First-principles data

formula  space group  system  method  remark  result
bare Rh(111)  -  O atom (bonded to C, and to Rh of the surface; one of 3 alike) of intact adsorbed dicobalt hexacarbonyl tert-butylacetylene, coverage 1.01 per nm²  r2SCAN+rVV10  at best metastable, as a reacted form is lower  bonded O–C distance 1.23 Å; d(O–Rh_surf) 2.19 Å; height h above the top non-H atom of the adsorbate-free slab 2.1 Å
pristine copper (111) substrate  -  surface Cu atom (bonded to 9 Cu, and to Si of the adsorbate; level with the adsorbate-free surface's top heavy atom; Cu-Cu 2.50 to 2.59 Å, Cu-adsorbate Si 2.76 Å) beside reacted SiH3Cl (split into ClH2Si (on Cu) and H (on Cu)), at a coverage of 1.14/nm²  r2SCAN on r2SCAN+rVV10 geometries  other products may be lower  Bader charge on Cu in the ground state 0.08 e; Cu Bader charge (core-hole state, incl. hole charge) 0.58 e
Ir + Au system (two neutral atoms in free space)  -  lowest-energy state found, classical scattering from the repulsive branch, as a function of c.m. collision energy  scalar-relativistic LDA  not checked against measurements  transport cross section at 100 eV 5.55 Å²; transport cross section at 300 eV 3.76 Å²; transport cross section at 1000 eV 2.27 Å²; transport cross section at 3000 eV 1.34 Å²
a free-standing (111) film of 5 cation layers cut from polar orthorhombic (Pca21) HfO2  -  polar axis c, with 1 × (O replaced by N on the positive face and H⁺ added on the negative face) per 45 Å² cell  one-shot HSE06 on r2SCAN+rVV10 orbitals and geometries  this method missed its lab check; sensitive to the arrangement of H; the k-mesh can miss a band edge  bulk-based ionization potential (IP) of the positive polar face 7.64 eV; depth of the bulk valence band maximum below the vacuum level of the negative polar face 7.26 eV
Pt(001)/P4mm-PbTiO3(001)/Pt(001) junction in short circuit  -  17 cation planes thick, ending in TiO2, fcc Pt strained to fit the film, abrupt single-domain model, with Zr in place of all the outermost cations at its top interface  RPBE on r2SCAN+rVV10 geometries  not checked against measurements; a band edge is near the Fermi level in r2SCAN+rVV10, so carriers may spill into the film; such voltages were far off in lab checks, mostly with the wrong sign  top-minus-bottom electron barrier asymmetry at D = 0, expressed as a voltage 0.34 V
dissociative ionization of gaseous SiHFClI into SiHFI + Cl⁺ + 2 e⁻ by electron impact  -  -  ωB97M-V//ωB97X-D3(BJ)  not checked against measurements  thermodynamic energy threshold E_thr at 0 K 17.79 eV
zinc-blende ZnSe  F-43m  Ni on Zn's site, net spin 2 μB at charge 0 and 1 μB at charge -1  r2SCAN + one-dimensional multiphonon theory with HSE06 coupling  other routes probably dominate; such values missed their lab check badly, and real capture can be far faster  electron capture cross section by direct multiphonon emission at 300 K for the defect in charge state 0 1.2e-17 cm²
gaseous HfFCl⁻  -  anion of: chlorofluorohafnium  ωB97M-V//ωB97X-D3(BJ)  -  spin multiplicity of the lowest electronic state 2
splitting of chemisorbed CH3CCH3 into adsorbed CH3CCH2 and a hydrogen adatom on Al-terminated Al3Ti(110)  -  -  harmonic transition-state theory on optB88-vdW//rev-vdW-DF2  the same calculation in rev-vdW-DF2 missed its lab check on barriers  decadic logarithm of the forward rate coefficient in s⁻¹ at 200 °C 0.7; decadic logarithm of the forward rate coefficient in s⁻¹ at 300 °C 2.8; decadic logarithm of the forward rate coefficient in s⁻¹ at 400 °C 4.4; log10 of the reverse rate constant in s⁻¹ at 300 °C, per site at unit coverages 4.9
amorphous TiO2 with 4.1 OH per nm²  -  reaction [C2H5O]* + Ru(EtCp)2 → EtCp* + [C2H5O]Ru(EtCp) (Ru(EtCp)2 = bis(ethylcyclopentadienyl)ruthenium) at a full inhibitor layer of ethanol (bound by EtOH + OH* → C2H5O* + H2O; 4.1 per nm²), less one molecule per cell,, 1.46 nm² cell, gas at 10 Pa  transition-state theory on optB88-vdW//r2SCAN+rVV10  not checked against measurements; from a constrained structure, not a true saddle; one patch of a glass that a learned potential made; the constraint may raise the top; the products lie above the transition state; the separated products may be too high; with estimated vibrations  lg(r_net / s⁻¹) per site, competing pathways excluded, T = 150 °C -22.7; lg(r_net / s⁻¹) per site, competing pathways excluded, T = 250 °C -17.9; lg(r_net / s⁻¹) per site, competing pathways excluded, T = 350 °C -14.9
amorphous 3:2:1 indium-gallium-zinc oxide  -  O atom (bonded to 2 In and 2 Zn; 3.39 Å from the defect) at an O vacancy holding one H (charge -1; as H on metal; the missing O was bonded to 2 In, 1 Ga and 1 Zn; nearest metals Ga at 2.1 Å, In at 2.1 Å, Zn at 2.4 Å, In at 2.5 Å and In at 3.6 Å)  r²SCAN  such values missed their lab check; a learned potential made the glass; metals trap two of the electrons, and in HSE06 such forms are almost never as stable as charge +1; includes a lasting rearrangement of the glass; the sign means little, as η is near 1  electric quadrupole coupling constant C_Q of the O-17 nucleus 1.45 MHz; EFG asymmetry parameter η 0.96
aqueous cleavage of the Al-O bond of Al(OH)2(H2O)-OSi(OH)3 (a cluster model of a silicate of Al) by water (helped by NH3)  -  3 more waters included explicitly, 1 mol dm⁻³ etchant, proceeds by hydrolysis  ωB97M-V/C-PCM//B3LYP-D4  this method missed its lab check; the change with temperature is unreliable; the metal has fewer neighbors than in many solids, so may react far more easily than its film; the metal may hold too few waters; ωB97M-V's barriers on metals are below measured ones; forms with a further bridge, which can be much lower, were left out  log10 of the pseudo-first-order Eyring rate constant per bond in s⁻¹ at 80 °C and 1 mol/L etchant 0.0
bilayer of H-MoSTe (Te-Mo-S from the bottom) on MoSe2 in AbA AcA stacking  -  stacking written from the bottom layer up, anion sites capitalized, lattice mismatch fully accommodated by strain  HSE06-D3(BJ) on r2SCAN+rVV10 geometries  not checked against measurements; sensitive to the layer spacing, which this method didn't relax  total energy relative to the AbA BaB configuration 149.40 meV per unit cell
InGaZnO4  P2/m  gallium-vacancy pair (GaZn–VZn), Ga and Zn ordered in rows, charge 0, spin 1/2, about Cs symmetry, nucleus: O with 1 Zn at 2.02 Å and 3 In at 2.15 to 2.19 Å, 2.71 Å from the atom with the most spin  r2SCAN on HSE06 geometries  this charge is never the stable one; the sign means little, as η is near 1  oxygen-17 quadrupole coupling constant (QCC) 0.87 MHz
bare W(100)  -  one impact of a neutral 8 eV He atom, incident along the normal, on a line that passes 1.18 Å from W at the top and 1.79 Å from W at the top, slab at 0 K, depths below the host's highest atom, negative above it  r2SCAN molecular dynamics  one trajectory, not a mean  distance from the impinging particle to its closest neighbor after 0.7 fs of simulation time 3.48 Å; distance from the impinging particle to its closest neighbor after 4 fs of simulation time 2.88 Å; distance from the impinging particle to its closest neighbor after 7.4 fs of simulation time 2.30 Å; distance from the impinging particle to its closest neighbor after 10.8 fs of simulation time 1.77 Å; distance from the impinging particle to its closest neighbor after 14.9 fs of simulation time 1.42 Å; distance from the impinging particle to its closest neighbor after 20.1 fs of simulation time 1.58 Å
Y-doped wurtzite Al0.67Sc0.33N with Y on 8.33% of cation sites  -  (0001) thin film under 0% biaxial strain, one quasirandom Al28Sc16Y4N48 supercell, monodomain state  r2SCAN+rVV10  not checked against measurements  e33 2.60 C/m2; e31 -0.74 C/m2; e15 -0.28 C/m2; e31,f -2.51 C/m2